DFT results

GaNbSbO5 [C2]; r²SCAN+rVV10; enthalpy of formation: -2.23 eV per atom
Re4Os5B [P-6m2]; r²SCAN; magnetic moment per atom: 0.00 μ_B/atom
YNi2F7 [P21/c]; r²SCAN+U; enthalpy of formation: -3.16 eV per atom
NbF3 [Cmmm]; r²SCAN; enthalpy of formation: -3.05 eV per atom
GeMo2N4 [Pmn21]; r²SCAN; crystal density: 7.04 g/cm³; energy above the convex hull of competing phases: 59 meV per atom; E_coh per atom: 5.27 eV per atom; N(EF): 0.20 per eV per atom
Mg3Zn2O5 [I4/mmm]; r²SCAN; enthalpy of formation: -2.21 eV per atom
BiFe12O19 [Ama2]; r²SCAN+U; crystal density: 5.59 g/cm³; energy above the convex hull of competing phases: 35 meV per atom; N(EF): 0.26 per eV per atom
MnIn2AlO6 [P-6m2]; r²SCAN; crystal density: 6.04 g/cm³; energy above the convex hull of competing phases: 27 meV per atom; E_coh per atom: 5.11 eV per atom